Computed values

gas-phase reaction SnH2I2 → SnH2I + I / a collision-limit estimate on PBE0-D3(BJ) (remark: not checked against measurements) / log10(k∞,max/s⁻¹) at 200 °C: -11.5 / log10(k∞,max/s⁻¹) at 300 °C: -6.5 / log10(k∞,max/s⁻¹) at 400 °C: -3.1
gas-phase reaction ZrI(NMe2)3 → Zr(NMe2)3 + I / a collision-limit estimate on r2SCAN-D4//PBE0-D3(BJ) (remark: not checked against measurements) / log10(k∞,max/s⁻¹) at 200 °C: -25.3 / log10(k∞,max/s⁻¹) at 300 °C: -17.9 / log10(k∞,max/s⁻¹) at 400 °C: -12.7